formula	space group	case	method	result
tetragonal SrLa3Sb2	P4/nmm	-	DFT-PBE	density 6.09 g/cm³; energy above competing phases 10 meV/atom; cohesive energy 4.18 eV/atom; states at Fermi level 1.11 per eV per atom
Ir3Ge5Si2	I4/mmm	-	DFT-r2SCAN	density 10.32 g/cm³; energy above competing phases 111 meV/atom; cohesive energy 5.27 eV/atom; states at Fermi level 0.02 per eV per atom
orthorhombic CaThPt3	Cmmm	ISPIN = 1	r²SCAN+rVV10	density 13.34 g/cm³; cohesive energy 6.53 eV/atom; states at Fermi level 0.314 per eV per atom
tetragonal PaZrSb	I4/mmm	-	r²SCAN+rVV10	density 9.86 g/cm³; energy above competing phases 176 meV/atom; cohesive energy 5.69 eV/atom; states at Fermi level 1.57 per eV per atom
ThCo2GaGe	I4mm	-	DFT-r2SCAN	density 9.60 g/cm³; cohesive energy 4.90 eV/atom; states at Fermi level 0.412 per eV per atom
trigonal Ca4O3(OH)2	P-3m1	-	r²SCAN+rVV10	density 3.02 g/cm³; energy above competing phases 11 meV/atom; cohesive energy 5.24 eV/atom
tetragonal AgMg2InTe4	I-4	-	DFT-r2SCAN	density 4.78 g/cm³; energy above competing phases 12 meV/atom; cohesive energy 2.93 eV/atom
CsLaRh4Ge4	P4/mmm	-	DFT-r2SCAN	density 7.34 g/cm³; energy above competing phases 23 meV/atom; cohesive energy 4.90 eV/atom; states at Fermi level 0.48 per eV per atom
Os4B5	P63/mmc	-	DFT-r2SCAN	density 15.18 g/cm³; energy above competing phases 47 meV/atom; cohesive energy 7.28 eV/atom
monoclinic FeNbO4	C2/m	-	r²SCAN+U	density 4.60 g/cm³; energy above competing phases -17 meV/atom
hexagonal SrGaAsO	P63mc	-	DFT-r2SCAN	density 4.97 g/cm³; energy above competing phases -87 meV/atom; cohesive energy 4.39 eV/atom
orthorhombic LaYPd2	Amm2	-	DFT-PBEsol	density 7.94 g/cm³; states at Fermi level 0.64 per eV per atom
tetragonal LaZnSb2	P4/nmm	-	r²SCAN+rVV10	density 7.11 g/cm³; energy above competing phases 64 meV/atom; cohesive energy 3.62 eV/atom; states at Fermi level 0.38 per eV per atom
orthorhombic CuPtSbS2	Cmc21	-	DFT-r2SCAN	density 7.72 g/cm³; energy above competing phases -24 meV/atom; cohesive energy 4.06 eV/atom; states at Fermi level 0.07 per eV per atom
tetragonal SiPoO4	I41/amd	-	DFT-r2SCAN	density 6.72 g/cm³; energy above competing phases 31 meV/atom; cohesive energy 5.06 eV/atom
hexagonal ReIrPt2	P63/mmc	-	DFT-r2SCAN	density 21.56 g/cm³; energy above competing phases 181 meV/atom; cohesive energy 6.49 eV/atom; states at Fermi level 1.03 per eV per atom